First-principles data

DD-RSH-CAM predicts that a N-site vacancy in BaSi<sub>2</sub>O<sub>2</sub>N<sub>2</sub> [Pbcn, no. 60] has an E(0/−1) - E<sub>VBM</sub> of 4.91 eV and an E<sub>CBM</sub> - E(0/−1) of 0.88 eV.
r2SCAN+rVV10 with HSE06 band edges predicts that a N-site vacancy in PNF<sub>2</sub> [Cmc2<sub>1</sub>, no. 36] has an E(+1/0) - E<sub>VBM</sub> of 3.21 eV, an E<sub>CBM</sub> - E(+1/0) of 4.45 eV, an E(0/−1) - E<sub>VBM</sub> of 3.88 eV and an E<sub>CBM</sub> - E(0/−1) of 3.78 eV.